Calculated properties

* Cd3SeS2 (space group Fdd2), V_Se, in the growth that favours it most: r²SCAN+rVV10 with HSE06 band edges (remark: further charges may be stable) formation energy with Fermi level in mid gap 1.18 eV
* wolframite InTaO4 (space group P2/c), Ta vacancy: DFT-HSE06 transition level above valence band (-2/-5) 2.98 eV, transition level below conduction band (-2/-5) 2.32 eV
* Zn2Ti3O8 (space group P4_332), N_O, site 8c at 0.39 0.39 0.39: r²SCAN with HSE06 band edges (remark: further charges may be stable) transition level above valence band (+3/+2) 1.48 eV, transition level below conduction band (+3/+2) 2.93 eV, transition level above valence band (+2/-1) 1.74 eV, transition level below conduction band (+2/-1) 2.68 eV
* rutile titania, Pt_i migration, +2 charge state: DFT-HSE06 migration barrier (along [0 0 1]) 1.03 eV